Calculated properties

- CdCl₂ (0001) [R-3m]/BN (0001) [P6₃/mmc] interface: r²SCAN+rVV10 work of separation 0.257 J/m^2, d_min (film–substrate) 3.38 Å, interface dipole 0.129 eV